DFT results

[MS1] KZnAuSe2 (Cmme): electron effective mass = 0.35 m₀
[DFT-PBEsol] LuCaPO (R-3m): bulk modulus K = 61 GPa
[DFT-HSE06] CaAl2Ga4 (I4/mmm), on the lattice of CaMg2Ga4 (remark: doubtful: the k-mesh, or the interpolation on it, may be too coarse): density of states within about 0.2 eV of the Fermi energy = 0.418 states/eV per atom
[MACE-MPA-0 (machine-learned potential)] ScPbIO6 (P312): bulk modulus K = 83 GPa